{"formula": "NaOCN", "sg": "R3m", "xc": "r2SCAN", "crystal density [g cm⁻³]": 1.95, "energy above the convex hull of competing phases [meV/atom]": 79, "atomisation energy per atom [eV per atom]": 5.12, "experiment": "density 1.937 g/cm³ (F5_1 type)"}
{"formula": "monoclinic Sn₃Se₃S", "sg": "P2₁/m", "xc": "r2SCAN+rVV10", "total magnetic moment per atom [Bohr magnetons per atom]": 0.00}
{"formula": "monoclinic Hg₃Pb₄", "sg": "Cm", "xc": "r2SCAN", "crystal density [g cm⁻³]": 12.03, "energy above the convex hull of competing phases [meV/atom]": 28, "atomisation energy per atom [eV per atom]": 1.77, "DOS at EF [per eV per atom]": 0.45}
{"formula": "monoclinic Cu₂HgSnTe₃Se", "sg": "Cm", "xc": "r2SCAN+rVV10", "E_f [eV per atom]": -0.20}
{"formula": "orthorhombic SrSn₂O₃", "sg": "Pnma", "xc": "r2SCAN", "E_f [eV per atom]": -1.90}
{"formula": "orthorhombic Ta₂SbO₆F", "sg": "Imma", "xc": "r2SCAN", "E_f [eV per atom]": -2.60}
{"formula": "rhombohedral Ca₃SnTe₄", "sg": "R3̄m", "case": "(0001) facet", "xc": "r2SCAN", "valence band maximum below the vacuum level [eV]": 4.91}
{"formula": "Fe4Ni5", "sg": "I4/mmm", "xc": "phonons alone in PBEsol, with the spins held in order, at 300 K", "resistivity due to electron-phonon scattering at 300 K [μΩ-cm]": 2.83, "electron mean free path due to electron-phonon scattering at 300 K [nm]": 48.6}